Computed values

Formula  Space group  Method  Calculated energy band gap [eV]
InAl4P4As  I-4, tetragonal  HSE06 hybrid DFT  2.33